DFT results

Calculations on a single Cu adatom on Mo(110) under 1.5% of biaxial compression with r²SCAN+rVV10 yield a shortest distance to an Mo atom at the most stable adsorption site of 2.51 Å, a had at the global-minimum site (zero at the clean surface's outermost atom) of 1.93 Å, a Bader charge at the lowest-energy site of -0.25 e and an abs(ms) of the adatom from Hirshfeld partitioning, lowest-energy adsorption site of 0.00 μ_B. Calculations on a single H adatom on bare β-Mo2N(001) with rev-vdW-DF2 yield a minimum adatom–Mo distance at the TS of the lowest-barrier hop of 1.80 Å, a Δz from the clean surface's topmost atom, at the saddle point of the hop with the lowest activation energy of 1.15 Å, a Bader charge at the saddle point for the most favorable hop of -0.38 e and an absolute Hirshfeld spin moment of the adatom at the saddle point of the easiest hop of 0.00 μ_B. Calculations on an isolated Cu adatom on Ta(110) whose top layer contains Mo at a fraction of 1/4 with r²SCAN+rVV10 (remark: the program warned about an electronic state; the added element's arrangement is assumed) yield a shortest distance to an Mo atom at the most stable adsorption site of 2.52 Å, a had at the global-minimum site (zero at the clean surface's outermost atom) of 1.83 Å, a Bader charge at the lowest-energy site of -0.40 e and an abs(ms) of the adatom from Hirshfeld partitioning, lowest-energy adsorption site of 0.00 μ_B.